DFT results

| Compound | Space group | System | Theory | Result |
|---|---|---|---|---|
| In$_{3}$AlN$_{3}$As | P3m1 | substitutional tin impurity at the arsenic site, 1/4 substitution | r2SCAN+rVV10 | substitution energy 2.23 eV |
| CsRbNbCl$_{4}$Br$_{2}$ | I-4m2 | - | vdW-DF-cx | calculated band gap 0.00 eV |